Within HISS, Ca5MgGe2O2 in Imm2, orthorhombic (remark: doubtful: the cell and its end members may not have kept one structure) is found to have a ΔH_mix relative to Ca3GeO (Imma) and Mg3GeO (Imma) of 18.66 meV atom⁻¹.